Crystal, Space group, System, Theory, Remark, Result
gas-phase reaction Hf(NMe2)3(OEt) → Hf(NMe2)3(OH) + C2H4, -, -, r2SCAN-D4//PBE0-D3(BJ), not checked against measurements, Δ‡H at 298 K (one step) 259.5 kJ mol⁻¹
pristine Cu(111), -, "full inhibitor layer of butyltrihydroxysilane (bound by Si(nBu)(OH)3 → SiC4H11O3* + ½ H2), grafting density 5.4 molecules/nm², 1.48 nm² simulation cell", r2SCAN+rVV10, some protons have moved, average O-Cu bond length to the surface 2.07 Å; mean Bader charge of the largest adsorbed fragment of a molecule -0.65 e; change in the cell's dipole moment from the uninhibited surface (positive if its positive end points outward) 0.76 e Å
gaseous ZnMe(SiH3), -, name: methyl(silyl)zinc, CCSD(T)//ωB97X-D3(BJ), not checked against measurements, VIE 9.15 eV; adiabatic ionization energy (AIE) 8.64 eV
monoclinic HfO2, P21/c, "interstitial N, with the pure elements as reservoirs", HSE06, a lower state may be missing; not checked against measurements, defect formation energy of the -1 charge state for EF at the valence band edge 7.50 eV
ordered Hf0.5Zr0.5O2, "P2_1, No. 4", "Cu substituting for Hf, chemically ordered alloy", DD-RSH-CAM, less sure for a partly filled d or f shell; the carriers may be the host's own; a charge may not be stable; this method missed its lab check, (+/3+) level relative to the valence band maximum 1.15 eV; (+/3+) level's depth below the conduction band minimum 5.59 eV
gas-phase dissociation PH2(SMe)⁺ → PH2 + SMe⁺, -, -, ωB97M-V//ωB97X-D3(BJ), not checked against measurements, reaction energy for dissociation at 0 K 3.35 eV
pair of neutral Ge and Re atoms in vacuum, -, "lowest-lying state found, central collision (b = 0), energy in the centre-of-mass frame", scalar-relativistic CCSD(T), "not checked against measurements; lacks spin-orbit coupling, which matters here; less sure, as one determinant describes the pair poorly", minimum internuclear distance at a collision energy of 30 eV 1.396 Å
amorphous ternary oxide containing indium and zinc in a mole ratio of 1 to 1, -, "O atom (bonded to 4 In at 2.12 to 2.32 Å), melt-quench model no. 4, without defects", r2SCAN with semicore states, such values missed their lab check; a learned potential made the glass, nuclear quadrupole coupling constant C_Q of ¹⁷O -1.62 MHz